DFT results

* InGaPBi (space group R3m, #160): PBE E_form -0.10 eV/atom
* HfSSe, sheet: PBEsol ionization potential (IP) 5.87 eV